DFT results

When orthorhombic CaCuSn [Imm2, No. 44] (relaxed using the r2SCAN functional, a the shortest axis and b the longest) is calculated with LAK, the areal ballistic conductance for transport normal to the (001) plane is 0.216 ×10¹⁵ S/m², the areal ballistic conductance for transport normal to the (100) plane is 0.389 ×10¹⁵ S/m², the areal ballistic conductance for transport normal to the (010) plane is 0.218 ×10¹⁵ S/m², the areal ballistic conductance for transport normal to the (110) plane is 0.383 ×10¹⁵ S/m², the areal ballistic conductance for transport normal to the (101) plane is 0.353 ×10¹⁵ S/m² and the areal ballistic conductance for transport normal to the (011) plane is 0.219 ×10¹⁵ S/m².
When Sc3OsC4 [Immm] is calculated with TASK (remark: not checked against measurements; the lattice has imaginary phonons at 295 K in one or more functionals), the areal ballistic conductance for transport normal to the (111) plane is 0.454 ×10¹⁵ S/m² and the orientation-averaged ballistic conductance per unit area is 0.415 ×10¹⁵ S/m².
We ran DFT-r2SCAN on orthorhombic LuCu$_2$ [Imma, No. 74] (remark: not checked against measurements) and found that its areal ballistic conductance for transport normal to the (111) plane is 0.716 ×10¹⁵ S/m² and its orientation-averaged ballistic conductance per unit area is 0.644 ×10¹⁵ S/m².
We ran TASK on TaIr [Pmma] (remark: not checked against measurements; the lattice has imaginary phonons at 295 K in one or more functionals) and found that its areal ballistic conductance for transport normal to the (001) plane is 0.722 ×10¹⁵ S/m², its areal ballistic conductance for transport normal to the (100) plane is 0.623 ×10¹⁵ S/m², its areal ballistic conductance for transport normal to the (010) plane is 0.953 ×10¹⁵ S/m², its areal ballistic conductance for transport normal to the (110) plane is 0.952 ×10¹⁵ S/m², its areal ballistic conductance for transport normal to the (101) plane is 0.722 ×10¹⁵ S/m² and its areal ballistic conductance for transport normal to the (011) plane is 0.958 ×10¹⁵ S/m².
We ran DFT-r2SCAN on orthorhombic YPtGe$_2$ [Immm, No. 71] (r2SCAN-relaxed structure, a < b < c) and found that its areal ballistic conductance for transport normal to the (001) plane is 0.277 ×10¹⁵ S/m², its areal ballistic conductance for transport normal to the (100) plane is 0.344 ×10¹⁵ S/m², its areal ballistic conductance for transport normal to the (010) plane is 0.200 ×10¹⁵ S/m², its areal ballistic conductance for transport normal to the (110) plane is 0.327 ×10¹⁵ S/m², its areal ballistic conductance for transport normal to the (101) plane is 0.346 ×10¹⁵ S/m² and its areal ballistic conductance for transport normal to the (011) plane is 0.236 ×10¹⁵ S/m².
When Mg3Pt [P63cm] (r2SCAN structure) is calculated with DFT-HSE06, the areal ballistic conductance for transport normal to the (0001) plane is 0.540 ×10¹⁵ S/m², the areal ballistic conductance for transport normal to the (10-10) plane is 0.516 ×10¹⁵ S/m², the areal ballistic conductance for transport normal to the (11-20) plane is 0.528 ×10¹⁵ S/m² and the areal ballistic conductance for transport normal to the (10-11) plane is 0.556 ×10¹⁵ S/m².
When orthorhombic ScPtGa [Pnma, No. 62] is calculated with LAK (remark: not checked against measurements), the areal ballistic conductance for transport normal to the (111) plane is 0.570 ×10¹⁵ S/m² and the orientation-averaged ballistic conductance per unit area is 0.546 ×10¹⁵ S/m².
When orthorhombic WPt$_2$ [Immm, No. 71] is calculated with RPBE (remark: not checked against measurements), the areal ballistic conductance for transport normal to the (001) plane is 0.509 ×10¹⁵ S/m², the areal ballistic conductance for transport normal to the (100) plane is 1.17 ×10¹⁵ S/m², the areal ballistic conductance for transport normal to the (010) plane is 0.717 ×10¹⁵ S/m², the areal ballistic conductance for transport normal to the (110) plane is 1.03 ×10¹⁵ S/m², the areal ballistic conductance for transport normal to the (101) plane is 1.12 ×10¹⁵ S/m² and the areal ballistic conductance for transport normal to the (011) plane is 0.680 ×10¹⁵ S/m².